Formula	System	Theory	Remark	Transition level above valence band of bixbyite In2O3 (+1/0) [eV]
O vacancy near the interface of a-Al2O3 on In2O3(001) in the bixbyite (Ia-3) structure	0.0 Å past interface 1 into the bixbyite In2O3	DFT-r2SCAN	one site in one model; a metastable level in HSE06; the same calculation in HSE06 missed its lab check	1.20